According to r2SCAN, hexagonal ZrNiPdAl (#186) has a wavelength at the reflectance minimum of 660 nm and a R_min at the reflectivity dip of 39 %.